According to DFT-PBEsol, a (010)-oriented ordered GaAs$_{0.75}$Sb$_{0.25}$ surface (#8) (8.2 Å thin film) has a valence band maximum below the vacuum level of 5.07 eV.

At the DFT-r2SCAN level, the (11-20) surface of wurtzite HgSe (P63mc) (6.6 Å film) shows an electron affinity (EA) of 4.44 eV.